According to BLYP, CuFeGa2Ir2Ti2 (space group I-4) (remark: doubtful: it includes the strain energy of another functional's geometry) has a formation energy from the elements of -0.43 eV per atom. According to GGA-PBEsol, PtAg2CuSn2 (space group Immm) has a formation energy from the elements of -0.11 eV per atom. According to HSE06 hybrid DFT, Sr2RuBiO6 (space group Fm-3m) has a formation energy from the elements of -1.81 eV per atom. At the r2SCAN+rVV10 level, Hf2SnS5Se (space group P3m1) shows a formation energy from the elements of -1.39 eV per atom.